Simulation summary

Compound  Space group  System  Theory  Remark  Shortest In-P bond (at the core) [Å]  Longest In-P bond (at the core) [Å]  P-P bond length (at the core) [Å]  In-In bond length (at the core) [Å]
InP  F-43m  perfect screw dislocation, Burgers vector 1/2⟨110⟩, line along ⟨110⟩, core structure: glide set, reconstructed with a double period, dipole array with cores 20 Å apart  r²SCAN  not checked against measurements  2.52  2.69  2.26  2.95